r2SCAN+rVV10 predicts that an S atom (in F3S, which has no bond to the surface; bonded to 3 F) of reacted SF6 (split into F3S (with no bond to the surface) and 3 × F (on Al)) on pristine aluminum (111) substrate (coverage 0.91 per nm²) (remark: other products may be lower) has a shortest S–F bond of 1.57 Å, a max. S-F bond distance of 1.68 Å and a height relative to the topmost heavy atom of the surface before adsorption of 2.9 Å.